Computed values

CsCl-type LiAg (Pm-3m, cubic) was studied in r2SCAN, where its spectral reflectance R(λ) at 450 nm equals 87 %, its spectral reflectance R(λ) at 550 nm equals 90 %, its spectral reflectance R(λ) at 633 nm equals 90 % and its spectral reflectance R(λ) at 650 nm equals 90 %.